DFT results

| compound | space group | case | method | remark | result |
|---|---|---|---|---|---|
| monoclinic hafnium(IV) oxide | - | O-H pair (O_i–H_i), charge -1, C1 symmetry, atom: the defect's H, with 1 O and 2 Hf as neighbours | r2SCAN | - | highest local vibrational mode (LVM) frequency with only this atom allowed to move 3546 1/cm; single-atom vibrational frequency along the axis of intermediate stiffness with all other atoms frozen 1004 1/cm; lowest vibrational wavenumber from the single-atom partial Hessian (all other atoms frozen) 808 1/cm |
| gaseous SiFBrI | - | name: bromofluoroiodosilyl radical | PBE0-D3(BJ)//ωB97X-D3(BJ) | not checked against measurements | vertical ionisation energy (VIE) 8.84 eV; vertical first electron affinity 2.01 eV; adiabatic EA 2.93 eV; anion vertical electron detachment energy (VEDE) 3.55 eV |
| monoclinic zirconium(IV) oxide | P21/c, No. 14 | vacancy-Al pair (v_O–Al_Zr), in its lowest form at each charge | HSE06 | not checked against measurements | lowest principal value of the force dipole tensor at defect charge q = +1, Fermi level at the top of the valence band (positive when it dilates the crystal) -12.8 eV; middle eigenvalue of the elastic dipole tensor, charge state +1, E_F at the valence band maximum (positive for lattice expansion) -5.8 eV; largest principal elastic dipole component, q = +1, Fermi level referenced to and set at the VBM (positive sign for lattice dilation) 1.4 eV |
| asymmetric 54.0° grain boundary (-2 -11 8)/(-4 -1 2) (Σ63) in fcc Cu | - | - | PBEsol + Landauer transport | the same calculation in r2SCAN missed its lab check | AR 0.187 fΩ m²; mean probability of electron backscattering into the (-2 -11 8) grain for incidence from that grain 18.2 %; mean probability of electron backscattering into the (-4 -1 2) grain for incidence from that grain 17.3 %; area-normalized Landauer conductance 0.9501 ×10¹⁵ S/m² |
| low-density amorphous InGaZnO4 (5.53 g/cm³) | - | O atom (bonded to 1 In, 1 Ga and 2 Zn; 3.86 Å from the defect) at interstitial H (charge +1; as a hydroxyl; nearest metals Ga at 2.4 Å, In at 2.7 Å, Ga at 2.8 Å, Zn at 2.9 Å and In at 3.5 Å) | LAK on r2SCAN geometries | such values missed their lab check; a learned potential made the glass | C_Q (e²qQ/h) of ¹⁷O -1.76 MHz |
| N at the asymmetric 35.4° grain boundary (1 -4 1)/(-11 -4 5) (Σ27) in L12 Al3Sc | - | lowest arrangement found, 1.88 solute atoms per nm² | r2SCAN | the solute changed the boundary's structure; a lower structure may exist | closest N-Al approach 1.87 Å; average Voronoi volume per N solute atom 10.0 Å3 |
| unpassivated clean AlN(10-10) surface | - | reaction Mg (adatom) + Al (top layer) → Mg (top layer) + Al (adatom) (an adatom's exchange into the top layer), 1.23 nm² cell | transition-state theory on r2SCAN+rVV10 | not checked against measurements | log10(k/s⁻¹) from an intermediate at 1100 °C 7.1; log10(k/s⁻¹) from an intermediate at 1350 °C 8.0; log10(k/s⁻¹) from an intermediate at 1600 °C 8.7 |
| the aqueous oxidation of the Si-Si bond of SiF-Si at a corner of a ten-atom cage cut from silicon and capped with H, as on a (111) face (a cluster model of silicon) by HO2⁻ | - | 3 further explicit waters, etchant at 1 mol/L, multistep oxidation | LC-ωPBE-D3(BJ)/SMD//B3LYP-D4 | this method missed its lab check | Δ‡G at 25 °C (greatest increase from the reactants or any preceding local minimum, counting those off the path) 86.6 kJ/mol; base-10 logarithm of the per-bond Eyring rate in s⁻¹ at 25 °C and an etchant concentration of 1 mol L⁻¹ -2.4 |
| reaction step from WO2Cl2* and AlH3* to AlH3Cl* and WO2Cl* on the W(110) facet | - | - | rev-vdW-DF2 | this method missed its lab check; a pose with a barely broken bond is lower | E_a relative to separately adsorbed reactants 1.08 eV |
| the reaction Al(CH3)(Cp)* → Al(Cp)* + CH3* on Al-terminated Al3Ta(110) | - | - | optB88-vdW//rev-vdW-DF2 | this method puts whole depositions too far uphill | reaction energy E_rxn, non-interacting separate adsorbates 0.17 eV |
| a-InGaZnO (In:Ga:Zn = 2:1:1) | - | O atom (bonded to 1 In and 2 Ga; 3.27 Å from the defect) at an O vacancy (charge +2; the missing O was bonded to 1 In, 1 Ga and 1 Zn; nearest metals Ga at 2.1 Å, Zn at 2.1 Å, In at 2.3 Å, In at 3.7 Å and In at 3.8 Å) | r2SCAN | such values missed their lab check; a learned potential made the glass | C_Q (e²qQ/h) of ¹⁷O 4.15 MHz; EFG asymmetry parameter η 0.68 |
| electron-attachment-induced cleavage of vapor-phase CClBr3 into neutral CBr3 and the atomic chlorine anion | - | - | B2GP-PLYP-D3(BJ)//ωB97X-D3(BJ) | not checked against measurements | thermochemical threshold at 0 K -0.67 eV |
| bare Si(100) in the p(2×2) buckled-dimer reconstruction | - | C atom (bonded to O and Mo; C-O 1.14 Å, C-Mo 2.07 Å; one of 3 alike) of intact adsorbed Mo(CO)6, coverage 0.85 per nm² | PBEsol ΔSCF on r2SCAN+rVV10 geometries | not checked against measurements; at best metastable, as a reacted form is lower; less sure, as electrons probably drifted into a level that the hole pulls down | core-level C 1s binding-energy shift (relative to C bonded to O and Mo in gaseous hexacarbonylmolybdenum) -1.34 eV |
| amorphous In-Ga-Zn oxide (In:Ga:Zn = 3:1:2) | - | Zn atom (bonded to 4 O; 3.82 Å from the defect) at an O vacancy (charge +2; the missing O was bonded to 3 In and 1 Zn; nearest metals Zn at 1.9 Å, In at 2.3 Å, In at 2.4 Å, In at 2.6 Å and In at 3.4 Å) | LAK on r2SCAN geometries | such values missed their lab check; a learned potential made the glass; includes a lasting rearrangement of the glass | ⁶⁷Zn quadrupolar coupling constant C_Q 35.5 MHz |
| reaction of OH⁻ with the cyclic SiF2O(SiH2O)2 cluster in water (strained SiO2 model, breaking the Si–O bond of SiF2-O) | - | 3 further explicit waters, etchant at 1 mol/L, associative path | LC-ωPBE-D3(BJ)/SMD//B3LYP-D4 | this method missed its lab check | complexation free energy at 25 °C (reactant complex minus separated reactants) 32.1 kJ/mol; ΔG at 25 °C from the separated reactants to the first transition state (Si–O bond formation with hydrogen transfer) 32.4 kJ/mol; Gibbs energy of the addition intermediate at 25 °C measured from the isolated reactants -53.4 kJ/mol; ΔG of TS2 vs. separated reactants (Si–O cleavage, 25 °C) -11.3 kJ/mol; Gibbs free energy of the product complex relative to the separated reactants at 25 °C -67.9 kJ/mol |
| p(2×1)-O/Mo(110) (0.5 ML, threefold hollow) | - | N atom (bonded to 2 C and Si, and to Mo of the surface; one of 2 alike) of intact adsorbed SiMe2(NMe2)2, coverage 0.89 per nm² | r2SCAN+rVV10 | - | N–C bond length 1.48 Å; N–Si bond length 1.92 Å; length of the N-Mo bond to the substrate 2.40 Å; height h above the top non-H atom of the adsorbate-free slab 1.4 Å |
| an extra Ge atom in amorphous Si3N4 | - | mean over cells' lowest sites | PBEsol on r2SCAN geometries | not checked against measurements; a learned potential made the glass; the guest binds to a flaw of the glass in some cells; a charge between them is left out, as it didn't stay on the guest; inside a band | (4+/2+) level relative to the valence band maximum -0.36 eV |
| gas-phase reaction ZrF4 → ZrF3 + F | - | - | optB88-vdW//PBE0-D3(BJ) | not checked against measurements | ΔH_298K of reaction 667.8 kJ/mol |
| 4H-SiC | P63mc | interstitial C next to interstitial O, 4H polytype, charge +1, Cs symmetry, atom: the defect's C, with 2 C and 1 Si as neighbours | r2SCAN | - | on-site IFC along the stiffest principal axis (rest of the lattice fixed) 68.8 eV/Å²; on-site force constant along the intermediate principal axis (all other atoms fixed) 35.6 eV/Å²; on-site force constant along the softest direction (all other atoms fixed) 4.44 eV/Å² |
| the gas-phase dissociative ionization e⁻ + InCl2(NH2) → InCl(NH2)⁺ + Cl + 2 e⁻ | - | - | ωB97M-V//ωB97X-D3(BJ) | not checked against measurements | thermochemical threshold at 0 K 11.29 eV |
| the reaction CH2CHCHCHO* + O* → CH2CHCHCO* + OH* on Ir(211) | - | - | harmonic transition-state theory on r2SCAN+rVV10//rev-vdW-DF2 | the same calculation in rev-vdW-DF2 missed its lab check on barriers; a much lower path may exist | log10 k_fwd (s⁻¹ per site, unit coverages) at 200 °C -11.9; log10 k_fwd (s⁻¹ per site, unit coverages) at 300 °C -7.5; log10 k_fwd (s⁻¹ per site, unit coverages) at 400 °C -4.5; log10 of the reverse rate constant in s⁻¹ at 300 °C, per site at unit coverages -5.1 |
| elementary step *H2O + *O → 2 *OH over Rh(211) | - | - | RPBE//rev-vdW-DF2 | not checked against measurements | reaction energy E_rxn, non-interacting separate adsorbates -0.54 eV |
| [Zn(C3H6NO2)(H2O)4]⁺ cation in water | - | octahedral, singlet, ligand bound by 1 amine N and 1 carboxyl O; ligand, in any protonation state: L-alaninate | B3LYP-D4/C-PCM with no outer waters | - | length of the O–H bond to the most positive H atom 0.971 Å; ZPE 511.7 kJ/mol; Zn coordination number 6 |
| Si DB with Si_2O backbonding near the interface of HfO2/SiO2/Si(001) | - | 0.5 Å into the Si from interface 4, the lower (001) face of Si against SiO2, total charge 0, reaction: Si-H → bare Si + H on a nearby anion | r2SCAN | one path at one site in one model; the end is hardly a minimum; the products have a lower arrangement; only H's modes are counted, with one too many at the saddle; the same calculation in HSE06 missed its lab check | forward-barrier shift from zero-point motion with hydrogen -0.025 eV; forward-barrier shift from zero-point motion with deuterium -0.017 eV; ΔE_ZPE,rev (H) -0.051 eV; zero-point energy correction to the reverse barrier for deuterium -0.036 eV; ZPE correction to the reaction energy (H) 0.027 eV; difference in zero-point energy between products and reactants, with deuterium 0.019 eV |
| (0001) face of alpha-quartz SiO2 bearing 9.7 fluorine atoms per square nanometer | - | etch step (*O)SiF3 + HF(g) + HF(g) → *OH + HF(g) + SiF4(g) (HF breaking the last Si-O back bond, with a second HF as the proton's relay; once the site has reacted with 1 HF), 1.44 nm² cell | RPBE//r2SCAN+rVV10 | r2SCAN+rVV10 missed its lab check on barriers; a higher saddle may lie on the way; the saddle covers only a later part of the step | energy of the transition state with respect to the infinitely separated reactants 1.90 eV |
| N adatom on a bare Pt(111) slab | - | coverage 0.94 per nm² | vdW-DF2 | the same calculation in r2SCAN+rVV10 missed its lab check | energy of adsorption, negative when adsorption is favorable -4.57 eV; ΔE_ads relative to ½ N2(g) 0.55 eV |
| pristine ruthenium (0001) surface | - | one impact of a neutral 25 eV Ar atom, incident along the normal, aimed at a point 0.1 Å from the middle of the widest gap between the top atoms, on a line that passes 1.46 Å from Ru at the top and 1.58 Å from Ru at the top, slab at 0 K, at the moment of the greatest force on the projectile | PBEsol on r2SCAN geometries | not checked against measurements; one trajectory, not a mean | E_pot relative to the resting slab plus the isolated projectile 13.80 eV |
| O-deficient site (V_O) with added F close to the a-HfO2/a-In3GaZn2O8 interface | - | 0.5 Å into the amorphous In3GaZn2O8 from interface 2 | HISS | one site in one model; not checked against measurements | binding energy E_b referenced to an isolated F atom, positive for a bound state, with the defect charge unchanged at +1 6.28 eV |
| CH3CH(CH3)NC(CH3)NC(CH)CH3/NiAl(110) with mixed Al/Ni termination | - | - | optB88-vdW//rev-vdW-DF2 | the same calculation in rev-vdW-DF2 missed its lab check | formation energy relative to CH4(g), NH3(g) and H2(g) 6.34 eV |
| Si(OH)3-N(CH3)2 cluster model of SiCN at the second transition state of silicon–nitrogen bond scission by HF2⁻ in aqueous medium | - | 3 further explicit waters, etchant at 1 mol/L, associative path; at this point: Si-N breaks and H transfer | B3LYP-D4/C-PCM | - | d(Si–N) for the bond to the leaving group 2.829 Å; imag. freq. (abs. value) 54 1/cm |
| bulk Hf0.5Zr0.5O2 (orthorhombic, Pca2_1, No. 29) | - | ordered alloy, at +1% biaxial strain in its (001) plane | r2SCAN+rVV10 | not checked against measurements | spontaneous polarization normal to (001) (counted from cubic fluorite) 51.4 μC/cm² |
| substitutional W on one Si site 4.1 Å below the Si-terminated NbSi2(10-12) surface | - | - | rev-vdW-DF2 | - | height of the tungsten atom over the uppermost atoms of the pristine surface -3.96 Å; displacement Δr of W from its nominal lattice site 0.23 Å; shortest d(W–Si) 2.61 Å; shortest d(W–Nb) 2.62 Å; net Bader charge of W -0.06 e; max. host atom displacement 0.21 Å |